Q: What does LAK give for Zr3TaC4 [Pm-3m] (remark: doubtful: it includes the strain energy of another functional's geometry)?
A: The ΔH_mix relative to TaC (Fm-3m) and ZrC (Fm-3m) is -15.62 meV/atom.

Task: estimate the revTPSS result for ZrTaC2 [P4/mmm, #123] (remark: doubtful: it includes the strain energy of another functional's geometry).
Answer: ΔH_mix relative to TaC (Fm-3m) and ZrC (Fm-3m) 0.335 meV/atom